DFT results

Compound	Space group	System	Method	Remark	Result
aqueous hydrolysis of the germanium model compound Ge(GeH3)(OH)2-GeH3 at the Ge-Ge bond	-	no further explicit waters, etchant at 1 mol/L, an alternative to the lowest path found, direct path with no adduct	ωB97M-V/C-PCM//B3LYP-D4	this method missed its lab check; ωB97M-V's barriers for Ge and SiGe are far above those from measured etch rates	ΔG‡(25 °C, largest rise from reactants or any earlier minimum) 179.8 kJ mol⁻¹
amorphous oxide of In and Ga in the atomic ratio 1:2	-	Ga atom (bonded to 4 O at 1.79 to 1.91 Å), defect-free, melt-quenched sample 8	r2SCAN with semicore states	such values missed their lab check; a learned potential made the glass; the sign means little, as η is near 1	C_Q (e²qQ/h) of ⁷¹Ga 12.7 MHz
amorphous Ga-Zn oxide (Ga:Zn = 1:1)	-	Zn atom (bonded to 4 O at 1.93 to 2.14 Å), defect-free, quenched sample 7	r2SCAN with semicore states	such values missed their lab check; a learned potential made the glass	⁶⁷Zn quadrupole coupling C_Q (eQV_zz/h) 29.6 MHz
the intermediate in the aqueous cleavage of the Ti-O bond of Ti(OH)3-OTi(OH)3 (a cluster model of TiO2) by HCl	-	3 further explicit waters, etchant at 1 mol/L, its parts already together, a path on which the metal first binds the new group; at this point: with the bond whole and a new group other than water on the metal	B3LYP-D4/C-PCM	-	distance between the central Ti and the leaving O 1.933 angstrom; interatomic distance between Ti and Cl in the new bond 2.412 angstrom; new bond–leaving group bond angle 156 °
reaction of SiH2Cl2 with CH3CH2OH to form SiHCl2OCH2CH3 and H2 in the gas phase	-	-	PW6B95-D3(BJ)//ωB97X-D3(BJ)	-	ΔHr(T = 298 K) -109.6 kJ mol⁻¹
a-In–Ga–Zn–O with cation ratio In:Ga:Zn = 3:2:1	-	O atom (neighbours Ga at 1.89 Å (which has 5 O), Ga at 1.96 Å (5 O), In at 2.33 Å (5 O), In at 2.64 Å (6 O); 2.73 Å from the defect) at interstitial H (charge -1; as H on metal; nearest metals In at 1.9 Å, In at 2.2 Å, In at 2.7 Å, In at 2.8 Å and Ga at 2.9 Å)	HSE06 ΔSCF on r2SCAN geometries	not checked against measurements; a learned potential made the glass; usually not the lowest form at this charge; without the cell's charged background, about 0.2 eV higher per unit of positive charge	XPS chemical shift ΔEb of the O 1s level relative to its mean in the defect-free film -0.23 eV
first transition state in the aqueous cleavage of the Si-O bond of SiF3-OSiH3 (a cluster model of SiO2) by acetic acid	-	3 further explicit waters, etchant at 1 mol/L, associative path; at this point: Si-O forms	ωB97M-V/SMD//B3LYP-D4	-	Wiberg bond index of the Si–O bond to the leaving group 0.76; intrinsic atomic orbital (IAO) charge on the Si center 2.08 e; intrinsic atomic orbital (IAO) charge of the departing oxygen -1.02 e; Wiberg bond index of the forming Si–O bond 0.20
clean (111) surface of aluminum	-	C atom (in C4F4; bonded to F and 2 C; C-F 1.34 Å, C-C 1.35 to 1.48 Å) of reacted hexafluorobutadiene (split into 2 × F (on Al) and C4F4 (on Al)), surface concentration Γ = 0.91 nm⁻²	RPBE ΔSCF on r2SCAN+rVV10 geometries	not checked against measurements; other products may be lower	core-level C 1s binding-energy shift (relative to C bonded to 2 C and F in gaseous C4F6, after adding the adsorbate-free surface's work function) -4.62 eV
amorphous Ga-Zn oxide (Ga:Zn = 1:2)	-	Ga atom (bonded to 4 O; 3.26 Å from the defect) at interstitial H (charge -1; as H on metal; nearest metals Zn at 1.6 Å, Zn at 1.7 Å, Zn at 2.9 Å, Zn at 3.1 Å and Ga at 3.2 Å)	r²SCAN	such values missed their lab check; a learned potential made the glass; usually not the lowest form at this charge	C_Q (e²qQ/h) of ⁷¹Ga -17.8 MHz; η (EFG) 0.72
P-3m1 hexagonal La2O3 (0001) film, free-standing, 6 cation layers	-	indexed on a 3.9 × 3.9 × 6.1 Å cell, 2×2 cell, bare, doped with 1 Hf for La and 1 N for O per 53 Å² cell, dopants in the outermost cation layer	r2SCAN+rVV10	not checked against measurements; includes a lasting rearrangement of the host	minimum Hf–N distance 1.98 angstrom; average change in the vectors between bonded atoms far from any dopant 0.03 angstrom
reaction CN* → C* + N* on Al/Co-terminated CoAl(110) precovered with 4.4 N per nm²	-	in-plane cell area 0.91 nm²	rev-vdW-DF2	the surface itself rearranges	carbon-nitrogen distance in the activated complex (bond being broken) 1.79 angstrom; modulus of the imaginary harmonic frequency of the transition structure on a rigid slab 422 cm⁻¹; net QTAIM charge on the adsorbate in the transition state -2.26 e; ZPE correction to Ea,fwd -0.06 eV
α-Al2O3	-	F_O–F_O, charge -1, spin 1/2, about C1 symmetry, nucleus: F with 2 Al at 1.89 to 1.93 Å and 1 F at 2.06 Å, part of the defect, 1.89 Å from the atom with the most spin	PBEsol on HSE06 geometries	this charge is never the stable one; in a test radical the isotropic part was over 25% off the all-electron value	¹⁹F isotropic hyperfine interaction A_iso 25.4 MHz; anisotropic ¹⁹F hyperfine constant b (A∥ = a + 2b) 49.0 MHz
hydroxylated hexagonal La2O3(0001) surface with 10.0 OH/nm²	-	band of the antisymmetric C-H stretch of CH3 bonded to Si (6 modes per cell) at the reacting site after the step O-H* + SiMe3(NMe2) → O-SiMe3* + HNMe2, in-plane cell area of 1.2 nm²	GGA-PBEsol	not checked against measurements; one of several forms of this termination; the product may have lower forms; rough, from few k-points	per-cell infrared absorption intensity summed over x and y in the surface plane 59 km/mol
Y on Hf's site near the interface of amorphous HfO2 on amorphous InGaZn4O7	-	0.7 Å into the amorphous HfO2 from interface 1, at a site bonded to 5 O	HSE	one site in one model; a metastable level; this method missed its lab check	E(0/-1) − EV, with EV of amorphous InGaZn4O7 1.59 eV; E_CBM(a-InGaZn4O7) − ε(0/-1) 0.88 eV; E(0/-1) − EV, with EV of amorphous HfO2 1.32 eV; E_CBM(a-HfO2) − ε(0/-1) 4.24 eV
wurtzite GaN	P63mc	Zn on Ga's site next to a vacancy of Ga, net spin 0 μB at charge 0 and 1 μB at charge -1, in a metastable form at charge -1	DD-r2SCAN	the same atoms are lower as another defect; such values missed their lab check	photon energy of vertical emission on electron capture at charge 0, if radiative 0.51 eV; vertical photoionization energy for electron emission from charge state -1 2.53 eV; vertical photoluminescence energy for hole capture at charge -1 1.16 eV; vertical photoionization energy for hole emission from charge state 0 3.18 eV
tetragonal (P4mm) PbZr0.5Ti0.5O3(001) sandwiched between short-circuited Au(001) electrodes	-	16 cation planes thick, ending in (Zr,Ti)O2 below and PbO above, ordered alloy, fcc Au strained to fit the film, abrupt single-domain model, polarized toward the top interface, planes counted from the interface that the polarization points away from	r2SCAN+rVV10	not checked against measurements	average Bader charge of the cations in cation plane 13 2.47 e; average Bader charge of the cations in cation plane 14 1.40 e; average Bader charge of the cations in cation plane 15 2.47 e; average Bader charge of the cations in cation plane 16 1.15 e
Pt_Si–H complex near the Si(001)/SiO2 interface	-	at a depth of 3.6 Å in the Si from interface 1	TASK	one site in one model; one charge is only metastable; not checked against measurements	ε(-1/-2) − E_VBM, Si 1.31 eV
clean (111) surface of rhodium	-	band of the symmetric Rh-N stretch of N bonded to two C and two Rh (mixed with the motion of the slab's own bonds; one mode per cell) at the reacting site after the step SiMe3(NMe2) → SiMe3* + NMe2*, in-plane cell area of 1.0 nm²	rev-vdW-DF2	such values missed their lab check in r2SCAN+rVV10; the product may have lower forms	harmonic frequency ω 305 cm⁻¹
InGaZnO4	P2/m	Al on Zn's site next to Li on Zn's site, Ga and Zn ordered in rows, charge +1, spin 1/2, about C1 symmetry, nucleus: In with 6 O at 2.15 to 2.26 Å, 3.12 Å from the atom with the most spin	HSE	the isotropic part lacks core polarization	A_iso(¹¹⁵In) -15.8 MHz; ¹¹⁵In dipolar hyperfine coupling T (A∥ = A_iso + 2T) -0.53 MHz
clean rutile GeO2 (110) surface	-	ordered monolayer of the phosphonic acid C8H19O3P (R-PO(OH)2 → RPO3H* + H*, R = octyl, H* on a surface anion), molecular coverage 4.2 nm⁻², 3 per periodic cell	BEEF-vdW on rev-vdW-DF2 geometries	not checked against measurements; sensitive to the slab's thickness; not every molecule is bonded to the surface; a proton has passed between the heads, so the equation gives their average form	energy change per molecule on reaction of the gas with the uncoated surface (negative if energy is released) -2.30 eV
w-AlN	-	Li_Al–Vac_N, charge state 0, total spin 1/2, point group approx. Cs	HSE	-	total spin population on the Al atoms 0.66 electrons; total spin population on the Li atoms 0.08 electrons; total spin population on the N atoms 0.26 electrons
diamond(100)-(2×1), with one H on each dimer atom	-	etch step (*C)2(*CH)CH + HCl(g) → (*C)(*CH)CHCl + *CH (HCl breaking the C-C back bond), 1.01 nm² cell	HSE06-D3(BJ)//r2SCAN+rVV10	not checked against measurements	E_ads of the reactant (negative if bound) -0.15 eV; product energy relative to the separated reactants 3.39 eV; energy of reaction from isolated reactants to product at the most favorable site sampled 3.36 eV
Al(CH3)BrCl adsorbed on Al-terminated D023-ZrAl3(110)	-	-	detailed balance with unit sticking on rev-vdW-DF2	this method missed its lab check on binding energies	log10 of the thermal desorption rate constant k_des in s⁻¹ at 200 °C -3.1; log10 of the thermal desorption rate constant k_des in s⁻¹ at 300 °C 0.4; log10 of the thermal desorption rate constant k_des in s⁻¹ at 400 °C 2.8
SiO2 on the polar faces of 4H-SiC	-	C atom (bonded to 3 Si at 1.78 Å; 2.0 Å from the defect's centre; 3.2 Å into the 4H-SiC from the interface at the C face (000-1) of 4H-SiC) at a Si vacancy (charge -3; spin moment 1 μB; 3.8 Å into the 4H-SiC from the interface at the C face (000-1) of 4H-SiC) in a stack	PBEsol ΔSCF on HSE06 geometries	atoms' shifts narrowly missed their lab check; one small model of the interface; the mean of any spin-split line	EB(C 1s, with defect) − EB(C 1s, same atom without defect) -2.94 eV
the gas-phase ligand exchange GaF3 + SnCl4 → GaClF2 + SnCl3F	-	-	PW6B95-D3(BJ)//ωB97X-D3(BJ)	not checked against measurements	ΔHr(T = 298 K) -2.8 kJ mol⁻¹
interstitial Hf in amorphous Ru50Zr50	-	relaxation started from the biggest holes in the network, averaged over sites	PBEsol on r2SCAN geometries	not checked against measurements; a learned potential made the glass	insertion energy relative to bulk Hf -0.24 eV
amorphous In-Zn oxide (In:Zn = 1:5)	-	O atom (bonded to 1 In and 3 Zn; 2.59 Å from the defect) at interstitial H (charge -1; as H on metal; nearest metals Zn at 1.7 Å, Zn at 1.7 Å, Zn at 2.6 Å, In at 2.6 Å and In at 3.3 Å)	r²SCAN	not checked against measurements; a learned potential made the glass; usually not the lowest form at this charge; without the cell's charged background, about 0.2 eV higher per unit of positive charge; with the core hole its sign may differ	O 1s binding energy shift in the initial-state approximation, relative to the O mean in the pristine film 0.35 eV; defect-induced initial-state shift in the O 1s binding energy of the same atom 0.36 eV
Si(111), with one OH on each top Si atom	-	ordered monolayer of the silanetriol C12H28O3Si (O-H* + R-Si(OH)3 → O-Si(OH)2R* + H2O, R = dodecyl)	BEEF-vdW on rev-vdW-DF2 geometries	not checked against measurements; the silanes aren't cross-linked; a small difference, which magnifies errors	reaction energy ΔEr per molecule inserted into the monolayer (from 3.13 to 3.91 molecules/nm², negative if downhill) -0.4 eV
GaN (hexagonal, P63mc) with 2.78% Sb occupancy on the N site (1.2×10²¹ cm⁻³)	-	neutral dopants in a periodic supercell, undoped r2SCAN lattice parameters, without SOC	HSE06 on r2SCAN geometries	not checked against measurements	ratio of free-carrier concentration in the host bands to dopant concentration 0.00; computed EC − EV of the undoped host 3.199 eV
rhombohedral perovskite LaAlO3	-	Co_Al defect, lowest-energy structure taken separately for each charge	HSE	rough, as the host's stress is far from linear; the supercell may bias an open shell's anisotropy; a doubtful electronic state; not checked against measurements	dΔE_f/dε for (001) in-plane biaxial strain (positive in tension), q = +1, εF = 0 at the VBM 3 meV/%; formation energy change per unit tensile strain under [100] uniaxial stress, q = +1, EF at the valence band maximum 1 meV/%
cubic SrTiO3 (Pm-3m) with a 12.5% Ce fraction on the Ti sublattice (2.1×10²¹ cm⁻³)	-	neutral dopants in a periodic supercell, undoped r2SCAN lattice parameters, without SOC	r²SCAN	not checked against measurements; forms that distort the whole host were lower	shift of the lowest split CBM level upon doping 0.068 eV; unfolded spectral weight of the lowest component of the split conduction band minimum 64 %; doping-induced shift of the second-lowest level of the split conduction band edge 0.698 eV; unfolding weight of the second CBM sublevel in order of increasing energy 31 %
surface step TaF_ads → Ta_ads + F_ads on TaSi2(10-12) (Si-terminated) with 3.9 Cl per nm² preadsorbed	-	in-plane cell area 1.53 nm²	rev-vdW-DF2	this method missed its lab check on clean surfaces' barriers	barrier height from the adsorbed reactant to the transition state 1.32 eV; coverage-induced shift of the transition-state energy from its clean-surface value, both relative to the gas phase 0.18 eV